Calculated properties

crystal & system & functional & remark & result \\
\hline
protolytic ligand substitution of RhCl(CO)2(g) with CH3C(O)OH(g) that produces Rh(CH3C(O)O)(CO)2(g) and releases HCl(g) & - & r²SCAN-D4//ωB97X-D3(BJ) & the same calculation in ωB97M-V missed its lab check on transition metals' reaction enthalpies & 298 K reaction enthalpy -44.9 kJ mol⁻¹ \\
gas-phase Si2H6 oxidative addition to Rh(Me-amd)(CO)2 (product Rh(Me-amd)(SiH3)2(CO)2) & Me-amd: N,N'-dimethylacetamidinate & PBE0-D3(BJ)//ωB97X-D3(BJ) & the same calculation in ωB97M-V missed its lab check on transition metals' reaction enthalpies & 298 K reaction enthalpy -57.4 kJ mol⁻¹ \\
gas-phase proton-transfer reaction SiHFI2 + HF → SiF2I2 + H2 & - & CCSD(T)//ωB97X-D3(BJ) & - & 298 K reaction enthalpy -128.3 kJ mol⁻¹ \\
gas-phase reaction Mo(CH2CHCH2)Cp(CO)2 + SiH2Cl2 → MoHCp(CO)2 + SiHCl2CH2CHCH2 & - & r²SCAN-D4//ωB97X-D3(BJ) & not checked against measurements & 298 K reaction enthalpy 135.2 kJ mol⁻¹ \\
gas-phase reaction Mo(CO)5 + Si(OH)3(Si(OH)3) → Mo(Si(OH)3)2(CO)5 & second reactant: a molecular model of an oxygen vacancy, which is an Si-Si bond; surface modeled: silica & r²SCAN-D4//ωB97X-D3(BJ) & not checked against measurements & 298 K reaction enthalpy -86.6 kJ mol⁻¹ \\
gas-phase proton-transfer reaction Ta(CH3O)3(OH)2 + H2O → Ta(CH3O)2(OH)3 + CH3OH & - & r²SCAN-D4//ωB97X-D3(BJ) & the same calculation in ωB97M-V missed its lab check on transition metals' reaction enthalpies & 298 K reaction enthalpy 9.0 kJ mol⁻¹ \\
gas-phase reaction of Ru(dmbd)(CO)2 with SiH2Cl2 yielding Ru(SiH2Cl)(dmbd)Cl(CO)2 via oxidative addition & dmbd: 2,3-dimethylbutadiene & PBE0-D3(BJ)//ωB97X-D3(BJ) & the same calculation in ωB97M-V missed its lab check on transition metals' reaction enthalpies & 298 K reaction enthalpy -65.5 kJ mol⁻¹ \\
addition reaction OsO4 + GeH4 → OsO2(GeH3O)(OH) in the gas phase & - & r²SCAN-D4//ωB97X-D3(BJ) & not checked against measurements & 298 K reaction enthalpy -86.1 kJ mol⁻¹ \\
gas-phase proton-transfer reaction TaH3(CH3O)2 + H2 → TaH4(CH3O) + CH3OH & - & CCSD(T)//ωB97X-D3(BJ) & the same calculation in ωB97M-V missed its lab check on transition metals' reaction enthalpies & 298 K reaction enthalpy 209.8 kJ mol⁻¹ \\
gas-phase Ru(p-cymene)(TMM) + CH3 ⟶ Ru(cyclo[C(CH(CH2)(CH3))CHCHC(CH3)CHCH])(TMM) + CH4 & cymene: p-cymene, tmm: trimethylenemethane & ωB97M-V//ωB97X-D3(BJ) & this method missed its lab check on transition metals' reaction enthalpies & 298 K reaction enthalpy -15.4 kJ mol⁻¹; Gibbs free energy change for the reaction at 100 °C and 1 bar -14.9 kJ mol⁻¹; Gibbs free energy change for the reaction at 200 °C and 1 bar -14.8 kJ mol⁻¹; Gibbs free energy change for the reaction at 300 °C and 1 bar -14.6 kJ mol⁻¹; Gibbs free energy change for the reaction at 400 °C and 1 bar -14.4 kJ mol⁻¹ \\
gas-phase proton-transfer reaction Al(CH3)2Cl + CH3CH2OH → Al(CH3CH2O)(CH3)Cl + CH4 & - & CCSD(T)//ωB97X-D3(BJ) & - & 298 K reaction enthalpy -143.1 kJ mol⁻¹ \\
gas-phase proton-transfer reaction AlH2Cl + H2 → AlH3 + HCl & - & CCSD(T)//ωB97X-D3(BJ) & - & 298 K reaction enthalpy 151.7 kJ mol⁻¹ \\